According to r²SCAN+rVV10, GaSeF (Pnnm) has a F 2p electron count per atom (filled states) of 5.6 and a band center ε_2p − E$_{VBM}$ of occupied F states of -3.28 eV.
At the r²SCAN+rVV10 shifted to the HSE06 gap level, Ca$_{2}$Sn$_{2}$S$_{5}$ (Cmc2$_{1}$) shows a long-wavelength refractive index of 2.47, an electronic contribution to the dielectric constant of 6.12, a refractive index at a wavelength of 589 nm of 2.77, a long-wavelength birefringence of 0.035, a birefringence value (Δn) at λ = 589 nm of 0.182 and a direct absorption onset at α = 1 μm⁻¹ of 1.98 eV.